Computed values

[transition-state theory on rev-vdW-DF2//r²SCAN+rVV10 (no better than guessing on published processes)] bare TiN(100) surface relative to an amorphous Si₃N₄ surface with NH₂ and NH densities of 4.3 and 4.3 nm⁻², initial uptake of (2,4-dimethylpentadienyl)(ethylcyclopentadienyl)ruthenium after the inhibitor trimethoxy(propyl)silane (100 Pa; a layer with a one-molecule gap in each cell wherever it stays), precursor at 10 Pa (remark: this method missed its lab check on sticking probabilities; first steps on ideal surfaces, not a film's selectivity; one patch of a glass that a learned potential made; the limits are for a further step that takes 1 s or no time; the slab has a lower form; this approach missed its lab check on selectivity): lower limit of log10 of the uptake rate on TiN(100) over that on Si3N4 (150 °C) = 0.1, lower limit of log10 of the uptake rate on TiN(100) over that on Si3N4 (250 °C) = 3.3, lower limit of log10 of the uptake rate on TiN(100) over that on Si3N4 (350 °C) = 1.1, upper limit of log10 of the uptake rate on TiN(100) over that on Si3N4 (150 °C) = 10.7, upper limit of log10 of the uptake rate on TiN(100) over that on Si3N4 (250 °C) = 7.4, upper limit of log10 of the uptake rate on TiN(100) over that on Si3N4 (350 °C) = 5.2